Computed values

At the rev-vdW-DF2//r²SCAN+rVV10 level, the etch step (*N)2SiF2 + CHF3(g) → (*N)SiF3 + *N(CHF2) (CHF3 breaking the Si-N back bond; once the site has reacted with 1 HF) on amorphous Si3N4 surface with 4.3 F/nm² and 4.3 NH/nm² (cleavage of the 1.72 Å bond of the Si initially coordinated by F at 1.58 and 1.58 Å and N at 1.72 and 1.74 Å, cell area 1.16 nm²) (remark: not checked against measurements; one patch of a glass that a learned potential made; one site of one small amorphous model; the surface is metastable, as it has a lower form) shows an energy change on adsorption of the intact reactant (negative if bound) of -0.37 eV and a reaction energy from separated reactants to product at the most favorable site found of -0.92 eV.
At the HSE06 (relaxed in HSE06) level, an interstitially incorporated O2 molecule in amorphous indium-zinc oxide (In:Zn molar ratio of 5:1) (at a site beside a void where it rests at charge 0 as a triplet O2 molecule, with O bonded to In at 2.37 Å, In at 2.44 Å, and O bonded to no metal) (remark: a learned potential made the glass; not checked against measurements, and a related check on crystals missed; one site in one model) shows a transition level ε(0/2-) measured down from the CBM of 0.04 eV.
At the transition-state theory on optB88-vdW//r²SCAN+rVV10 (no better than guessing on published processes) level, the initial uptake of HfI4 with no inhibitor on amorphous Si3N4 (4.3 NH2 and 4.3 NH per nm²) relative to amorphous SiO2 (4.1 OH per nm²) (partial pressure of the precursor: 10 Pa) (remark: r2SCAN+rVV10 missed its lab check on sticking probabilities; first steps on ideal surfaces, not a film's selectivity; one patch of a glass that a learned potential made; the reference surface relaxed to a lower form; the slab has a lower form; this approach missed its lab check on selectivity; uptake on Si3N4 may be too high) shows a log10 of the uptake rate ratio of Si3N4 to SiO2 at 150 °C of 0.0, a log10 of the uptake rate ratio of Si3N4 to SiO2 at 250 °C of 0.0 and a log10 of the uptake rate ratio of Si3N4 to SiO2 at 350 °C of 0.0.
At the vdW-DF2 level, Hf(NMe2)4 adsorbed on Ru(0001), with a quarter layer of O in hcp hollows (2×2) (molecular adsorbate, areal density 0.99 nm⁻²) (remark: not checked against measurements) shows an E_slab+ads − E_slab − E_ads,free of -1.83 eV.
According to RPBE//rev-vdW-DF2, the reaction Mo((CH3)3CN)N* → MoN* + (CH3)3CN* on Mo/N-terminated β-Mo2N(001) (remark: the program warned about an electronic state) has an activation energy from the adsorbed reactant of 1.30 eV.
According to HSE, N on Se's site in free-standing monolayer WSe2 (2H) under 4% biaxial tension (remark: a charge is only barely stable) has an equilibrium charge state at midgap of 0.00 e, a most positive stable charge state of 1 e and a most negative stable charge state of -1 e.
According to r²SCAN with HSE06 band edges, Si on Al's site in YAl3N4 [Cm] (an ordered alloy, on the 2a site with 4 N neighbours at a mean 1.96 Å) (remark: a charge may not be stable; a further charge may be stable; this method missed its lab check) has a highest stable charge state of 1 e and a lowest stable charge state of -1 e.
At the scalar-relativistic Hartree-Fock level, the isolated neutral N–Ta diatomic system (lowest-lying state found, central collision (b = 0), energy in the centre-of-mass frame) (remark: not checked against measurements) shows a minimum internuclear distance at a collision energy of 300 eV of 0.660 Å, a minimum internuclear distance at a collision energy of 1000 eV of 0.4577 Å and a minimum internuclear distance at a collision energy of 3000 eV of 0.3081 Å.
At the r²SCAN+rVV10 level, the etch step (*CH2)(*O)2SiF + HF(g) → (*CH2)(*O)SiF2 + *OH (HF breaking the Si-O back bond; CH2 in place of one of the site's O neighbours) on (101) surface of α-cristobalite SiO2 with a single-silanol density of 4.9 nm⁻² (simulation cell of 1.63 nm²) (remark: charges from the smooth valence density) shows a Bader charge of the reacting O atom at the transition state of -1.57 e, a Bader charge of the reacting Si atom at the transition state of 3.15 e, a Bader charge of the reacting F atom at the transition state of -0.81 e and a Bader charge of the reacting H atom at the transition state of 0.69 e.
At the B2GP-PLYP-D3(BJ)//ωB97X-D3(BJ) level, the gas-phase ion-pair formation e⁻ + CH2=CF → C2HF⁺ + H⁻ + e⁻ (parent molecule: 1-fluorovinyl radical) (remark: not checked against measurements) shows a thermodynamic threshold energy at 0 K of 12.69 eV.
At the rev-vdW-DF2//r²SCAN+rVV10 level, the reaction Hf(NMe2)4 → Hf(NMe2)3* + NMe2* (Hf(NMe2)4 = tetrakis(dimethylamido)hafnium) on clean NiAl(110) surface (A = 0.92 nm² per cell) (remark: not checked against measurements) shows a reaction energy from the separated reactants to the adsorbed products of -1.43 eV.
According to r²SCAN+rVV10, F2 on a distorted clean cubic TaN(100) surface (coverage 0.65 per nm², reacted: split into 2 × F (on Ta), 1 F-F bond opened) (remark: the thin slab distorts; the surface is metastable, as it has a lower form) has a net Bader charge on the adsorbate's original atoms of -1.39 e and a work function change upon adsorption of 0.52 eV.
According to r²SCAN, an O atom (bonded to 2 Ga and 1 Zn; 3.85 Å from the defect) at an O vacancy holding one H (charge -1; as H on metal; the missing O was bonded to 1 In, 1 Ga and 1 Zn; nearest metals Zn at 1.8 Å, In at 2.4 Å, Ga at 2.8 Å, In at 2.9 Å and Zn at 3.0 Å) in low-density a-InGaZnO4 model with ρ = 5.53 g·cm⁻³ (remark: such values missed their lab check; a learned potential made the glass; metals trap two of the electrons, and in HSE06 such forms are almost never as stable as charge +1; includes a lasting rearrangement of the glass) has a C_Q (e²qQ/h) of ¹⁷O of 5.32 MHz and an asymmetry parameter η of the electric field gradient tensor of 0.56.
According to r²SCAN molecular dynamics, a recoiling Al atom in aluminium oxide (corundum lattice, primary knock-on atom with 6 bonds to O, 190-atom simulation cell at 0 K, initial velocity along [1 -0.12 -0.88 -0.05], 38° off the direction of a bond partner, impact parameter 0.8 Å for the Al atom 2.7 Å ahead, one run at a recoil energy of 81 eV) has a primary knock-on atom (PKA) kinetic energy Ek at a simulation time of 3.28 fs of 71.93 eV, a primary knock-on atom (PKA) kinetic energy Ek at a simulation time of 4.72 fs of 62.65 eV, a primary knock-on atom (PKA) kinetic energy Ek at a simulation time of 7.32 fs of 47.45 eV, a primary knock-on atom (PKA) kinetic energy Ek at a simulation time of 10.95 fs of 25.44 eV, a primary knock-on atom (PKA) kinetic energy Ek at a simulation time of 16.36 fs of 1.88 eV and a primary knock-on atom (PKA) kinetic energy Ek at a simulation time of 24.12 fs of 0.68 eV.
At the B2GP-PLYP-D3(BJ)//ωB97X-D3(BJ) level, the gas-phase dissociative ionization e⁻ + IrOF → IrF⁺ + O + 2 e⁻ (remark: not checked against measurements; includes a large, rough spin-orbit shift) shows a thermodynamic threshold energy at 0 K of 15.59 eV.
At the scalar-relativistic LDA level, an isolated pair of neutral W and Tl atoms (lowest electronic state found, head-on collision, by centre-of-mass energy) (remark: not checked against measurements; lacks spin-orbit coupling, which matters here) shows a minimum internuclear distance at a collision energy of 1 eV of 2.108 Å, a minimum internuclear distance at a collision energy of 3 eV of 2.006 Å, a minimum internuclear distance at a collision energy of 10 eV of 1.796 Å, a minimum internuclear distance at a collision energy of 30 eV of 1.559 Å and a minimum internuclear distance at a collision energy of 100 eV of 1.275 Å.
At the r²SCAN ΔSCF on r²SCAN+rVV10 geometries level, an O atom (bonded to C) of intact adsorbed tricarbonyl(1,3-cyclohexadiene)ruthenium on hydroxyl-covered monoclinic HfO2(-111) with OH densities of 2.3 nm⁻² (terminal) and 2.3 nm⁻² (bridging) (adsorbate coverage of 0.76 per nm²) (remark: not checked against measurements) shows a core-level O 1s binding-energy shift (relative to O bonded to C in gaseous Ru(chd)(CO)3) of -0.10 eV, an initial-state part of the O 1s shift (relative to O bonded to C in gaseous Ru(chd)(CO)3) of 0.74 eV and a final-state (screening) part of the O 1s shift (relative to O bonded to C in gaseous Ru(chd)(CO)3) of -0.84 eV.
According to r²SCAN, silicon [Fd-3m] (under [100] uniaxial tensile stress) has a transverse strain along [010] at 30% tensile strain of -5.5 % and a transverse strain along [010] at 32.5% tensile strain of -7.4 %.
According to r²SCAN, F in an interstitial position in bixbyite indium sesquioxide [Ia-3] (ground-state configuration along the migration path) (remark: not checked against measurements) has a relaxation volume in charge state -1 with the Fermi level at the valence band maximum of 6.5 Å^3 and a defect relaxation volume in charge state -1 at EF = E_CBM of 1.0 Å^3.
At the r²SCAN+rVV10//rev-vdW-DF2 level, the sublimation 1/2 Ga2(C7H8NO)2(Me)4(s) → GaC9H14NO(g) (C7H8NO has SMILES CC([O-])c1ccccn1) (molecular solid crystallizing in P2/c, primitive cell containing 2 formula units) (remark: the same calculation in rev-vdW-DF2 missed its lab check on differences between like compounds) shows a vibrationless sublimation energy Δ_subE at 0 K of 128.3 kJ/mol and an approximate solid-to-gas enthalpy change at 298 K (static energy change − 2RT) of 123.3 kJ/mol.
At the GGA-PBEsol level, S substituting for Ti at the (011) twin boundary in C54 TiSi2 (one solute atom per 1.13 nm², with a the shortest axis and c the longest) (remark: not checked against measurements; the fracture surfaces are metastable) shows a solute-induced change in the work of separation per solute atom in the Rice-Wang model, lowest-energy site on either fracture surface (negative = embrittling) of -2.99 eV.
At the PBE0-D3(BJ) level, gaseous Mg(NH2)2 shows a magnitude of the dipole moment of 0.01 D, an E_HOMO of -6.28 eV, a calculated HOMO-LUMO energy gap of 5.32 eV, a vibrational zero-point energy of 125.9 kJ/mol, a S°_298 of 295 J/(mol K) and a harmonic vibrational frequency of the most intense IR band of 287 cm^-1.
According to transition-state theory on rev-vdW-DF2//r²SCAN+rVV10, the reaction aniline → C6H6N* + H* (by C-H scission, with the H going to the surface's N) on clean TiN(100) surface (1.16 nm² slab cell, gas phase at 10 Pa) (remark: this method missed its lab check on sticking probabilities; with estimated vibrations) has a log10(k/s⁻¹) from the adsorbed state at 250 °C of 0.0.
At the LDA level, zinc blende GaN co-doped with 33.3% Zn and 16.7% Nb on the cation sites (0 GPa, Ga24Zn16Nb8N48 quasirandom supercell, single configuration) (remark: the same calculation in HSE06 missed its lab check) shows a calculated energy band gap (counting any defect levels) of 0.5 eV.
According to PBE0-D3(BJ) on r²SCAN+rVV10 geometries, one NH3 molecule in porous carbon-doped oxide (SiCOH) with a methyl-to-silicon ratio of 2:3 (Si27C18O45H54 supercell) (at the bottleneck in one periodic cell, closest contact 2.29 Å between H of the gas and H of the glass, opening centred 2.45 Å from the nearest atom of the undisturbed structure) (remark: not checked against measurements; the glass is a bond-switching model; the top is approximate, as no saddle converged) has a percolation barrier for permeation through the glass, measured from the free gas of -0.23 eV and a migration barrier from the lowest-energy site to the highest saddle point on the most favorable path through the glass of 0.21 eV.
At the r²SCAN ΔSCF on r²SCAN+rVV10 geometries level, a surface Mo atom (bonded to 10 Mo, and to N of the adsorbate; 0.1 Å above the adsorbate-free surface's top heavy atom; one of 3 alike) beside reacted Ta(NMe2)5 (split into C8H24N4Ta (on Mo) and C2H6N (on Mo)) on pristine molybdenum (110) substrate (adsorbate coverage of 0.89 per nm²) (remark: its lab check passed, but had no case like this; other products may be lower) shows a Mo 3d5/2 binding energy (referenced to the Fermi level, calibrated to one measured line) of 227.72 eV, a Mo 3d5/2 binding energy shift relative to the substrate peak of -0.17 eV, a Mo 3d5/2 core-level shift excluding final-state screening, relative to the same line of the substrate of -0.06 eV and a screening component of the substrate-referenced molybdenum 3d5/2 binding-energy shift of -0.11 eV.
According to rev-vdW-DF2, the reaction AlCpCl2* → AlCl2* + (Cp)* on Al/Ir-terminated IrAl(110) (remark: this method puts whole depositions too far uphill) has an energy change of the surface reaction, each species adsorbed on its own of 0.13 eV.
At the r²SCAN-D4//ωB97X-D3(BJ) level, the gas-phase dissociative ionization e⁻ + AuMe(NH3) → AuMe + NH3⁺ + 2 e⁻ (remark: not checked against measurements) shows a thermodynamic threshold energy at 0 K of 11.20 eV.
According to r²SCAN, S trapped at a vacancy in tungsten [Im-3m] (S adjacent to 9 W) (remark: not checked against measurements) has an Eb of interstitial S to the vacancy (no ZPE, Eb > 0 for attraction) of 7.00 eV and an Eb of interstitial S to the vacancy (with ZPE, Eb > 0 for attraction) of 7.05 eV.
According to HSE, O in an interstitial position in zinc-blende aluminium phosphide (each chemical potential set to the energy per atom of the pure element) (remark: a lower state may be missing; not checked against measurements) has a formation energy (EF = Eg/2) of -1.78 eV, a thermodynamically stable charge state at EF = E_VBM + Eg/2 of 0.00 e, an energy of formation for net charge 0 with the electron chemical potential at the VBM of -1.78 eV and an energy of formation for net charge -2 with the electron chemical potential at the VBM of 1.68 eV.
According to ωB97M-V/SMD//B3LYP-D4, aqueous-phase scission of the silicon–oxygen bond in Si(OH)3-OSi(OH)3 (a molecular model for SiO2) by H2O2 (whose oxygen–oxygen bond stays intact) (3 additional explicit H₂O, etchant at 1 mol L⁻¹, associative reaction path) (remark: this method missed its lab check) has a ΔG‡ at 25 °C (maximum rise in G from the reactants or any prior minimum) of 75.2 kJ/mol, a per-bond log10 TST rate (rate in s⁻¹) for 1 M etchant at T = 25 °C of -0.4 and a per-bond log_10(k_TST/L mol⁻¹ s⁻¹) at 25 °C in the dilute limit of -0.4.
According to GGA-PBEsol, perovskite CaTiO3:Zr (2 Zr_Ti per 8 f.u.) (stress-free P1 structure, one SQS configuration) (remark: not checked against measurements; functionals give different space groups) has a lowest zone-center optical phonon frequency of the 40-atom cell without LO-TO splitting of 44 cm^-1 and a frequency of the highest zone-center optical mode (40 atoms per cell, no LO/TO splitting) of 798 cm^-1.